With r2SCAN+rVV10, we obtain for RhVSe4 in P-1 a spontaneous magnetization of 0.076 T and a degree of spin polarisation at the Fermi energy of 20 %. Calculations on Ca4RhSb in C2/c with DFT-r2SCAN yield a spontaneous magnetization of 0.014 T and a degree of spin polarisation at the Fermi energy of -2 %. With DFT-r2SCAN, we obtain for GdZnIn in P63/mmc a spontaneous magnetization of 1.28 T and a degree of spin polarisation at the Fermi energy of -1 %. Calculations on CuSiF6·4H2O in P21/c with r2SCAN+U+rVV10 yield a spontaneous magnetization of 0.070 T. Calculations on Ba8MgIn2 in C2/m with DFT-r2SCAN yield a spontaneous magnetization of 0.023 T and a degree of spin polarisation at the Fermi energy of 27 %. With DFT-r2SCAN, we obtain for La8ScMg2 in C2/m a spontaneous magnetization of 0.010 T and a degree of spin polarisation at the Fermi energy of -8 %. With r2SCAN+U, we obtain for Ba3CuFe2O9 in C2/m a spontaneous magnetization of 0.49 T and a degree of spin polarisation at the Fermi energy of -32 %. Calculations on Sr2ZrOsO6 in C2/m with DFT-r2SCAN yield a spontaneous magnetization of 0.18 T and a degree of spin polarisation at the Fermi energy of -100 %. Calculations on Hf5MnCo6 in Immm with DFT-r2SCAN yield a spontaneous magnetization of 0.58 T and a degree of spin polarisation at the Fermi energy of 65 %. With DFT-r2SCAN, we obtain for La2Ni12Cu5 in R-3m a spontaneous magnetization of 0.16 T and a degree of spin polarisation at the Fermi energy of -55 %. With DFT-r2SCAN, we obtain for Rb2PdPu3O12 in C2/m a spontaneous magnetization of 0.15 T and a degree of spin polarisation at the Fermi energy of 93 %. Calculations on Rb3YbF6 in P21/c with DFT-r2SCAN yield a spontaneous magnetization of 0.057 T.